DFT results

Ge2N2O (Cc) by PBEsol -> lattice parameter a 9.860 Å, cell length b 5.412 Å, unit cell dimension c 5.907 Å, theoretical density 4.723 g/cm^3, average nearest-neighbor distance 1.801 Å, lattice angle β of the conventional cell 122.4 deg